Simulation summary

Formula	Case	Functional	Shortest F_ads–Y_surf bond distance [Å]	Largest-magnitude change in C-F bond length on adsorption (signed) [Å]
octafluorocyclobutane adsorbed on fluorinated bixbyite Y2O3(111), with 3.1 bridging F per nm²	coverage 0.52 per nm², intact	r2SCAN+rVV10	2.67	0.028